| crystal | space group | case | theory | result |
|---|---|---|---|---|
| ordered Hg0.8Zn0.2Se0.8Te0.2 | Imm2, No. 44 | -1% isotropic strain within the (001) plane | r2SCAN meta-GGA | cell parameter a 4.302 angstrom; b 4.327 angstrom; lattice parameter c 31.37 angstrom; density 7.458 g/cc; average nearest-neighbor distance 2.638 angstrom; shortest Hg nearest-neighbour distance 2.674 angstrom |
| Ba2SrCl6 | P-62m, No. 189 | - | vdW-DF3-opt2 | formation enthalpy -2.8 eV/atom |